Simulation summary

Cl-terminated α-cristobalite SiO$_{2}$(101) (4.9 Cl nm⁻²), etch step (*O)3SiCl + HF(g) → (*O)3SiF + HCl(g) (HF replacing Cl), cell area 1.63 nm² by r²SCAN+rVV10 -> HOMO level of the slab before the etch step (E$_{vac}$ = 0) -8.57 eV, E$_{LUMO}$ − E$_{vac}$ of the slab before reaction -1.77 eV, change in outward dipole moment per cell from the initial surface to the transition state 0.11 e Å
hydroxylated hexagonal La2O3(0001), with 10.0 OH per nm², full inhibitor layer of aniline (bound by aniline + OH* → C6H6N* + H2O), 1.20 nm² cell, 3.3 molecules per nm² by r²SCAN+rVV10 (remark: sensitive to the site; the full layer is unfavourable at 200 °C and 100 Pa; the slab has a lower form) -> HOMO level of the slab relative to vacuum -4.66 eV, slab CBM vs. vacuum -1.90 eV
amorphous HfO$_{2}$ with 6.7 OH/nm², inhibitor layer of trimethoxy(propyl)silane (bound by Si(nPr)(OMe)3 + H* → SiC5H13O2* + CH4O), 1.19 nm² supercell, coverage of 0.8 molecules/nm² by r²SCAN+rVV10 (remark: one patch of a glass that a learned potential made) -> HOMO level of the slab relative to vacuum -5.46 eV, slab CBM vs. vacuum -1.18 eV
fluorinated anatase TiO2(101), with 5.2 terminal F and 5.2 bridging F per nm², etch step *TiF2 + *O + HF(g) + HF(g) → *TiF2-F + *O-H + HF(g) (HF splitting its H-F bond over TiF2 and O, with a second HF as the proton's relay), cell area 1.16 nm² by r²SCAN+rVV10 -> HOMO level of the slab before the etch step (E$_{vac}$ = 0) -9.69 eV, E$_{LUMO}$ − E$_{vac}$ of the slab before reaction -6.76 eV, change in outward dipole moment per cell from the initial surface to the transition state 0.02 e Å
amorphous Si$_{2}$N$_{2}$O surface with 1.7 NH$_{2}$/nm², 3.4 OH/nm² and 3.4 NH/nm², etch step (*NH)(*O)SiF2 + HF(g) → (*O)SiF3···*NH2 (HF adding across the Si-N back bond; once the site has reacted with 1 HF), initial-state bond distances at the Si site: 1.58 and 1.60 Å to F, 1.62 Å to O, 1.68 Å to N, surface cell of 1.18 nm² by r²SCAN+rVV10 (remark: one patch of a glass that a learned potential made; one site of one small amorphous model; the surface is metastable, as it has a lower form) -> HOMO level of the slab before the etch step (E$_{vac}$ = 0) -5.50 eV, E$_{LUMO}$ − E$_{vac}$ of the slab before reaction -1.10 eV, change in outward dipole moment per cell from the initial surface to the transition state -0.52 e Å, transition-state Hirshfeld charge of the reacting silicon atom 0.50 e
monolayer WS2, etch step ClF3(g) → ClF2 (near the surface, with no covalent bond to it) + F (on 1 S), where the ClF2 is held as an anion (ClF3 breaking its Cl-F bond), 1.39 nm² cell by r²SCAN+rVV10 (remark: its k-points omit Γ, so the gap may be too wide) -> HOMO level of the slab before the etch step (E$_{vac}$ = 0) -6.01 eV, E$_{LUMO}$ − E$_{vac}$ of the slab before reaction -3.90 eV
bare Ge(100), with buckled dimers (p(2×2)), etch step ClF3(g) → ClF2 (on 1 Ge) + F (on 1 Ge) (ClF3 breaking its Cl-F bond), 1.28 nm² cell by r²SCAN+rVV10 (remark: its k-points omit Γ, so the gap may be too wide) -> HOMO level of the slab before the etch step (E$_{vac}$ = 0) -4.99 eV, E$_{LUMO}$ − E$_{vac}$ of the slab before reaction -4.58 eV
amorphous InGaZnO$_{4}$ with 6.9 OH/nm², inhibitor layer of (dimethylamino)trimethylsilane (bound by SiMe3(NMe2) + H* → SiC3H9* + C2H7N), 1.16 nm² supercell, coverage of 0.9 molecules/nm² by r²SCAN+rVV10 (remark: one patch of a glass that a learned potential made; the slab has a lower form) -> HOMO level of the slab relative to vacuum -5.90 eV, slab CBM vs. vacuum -4.04 eV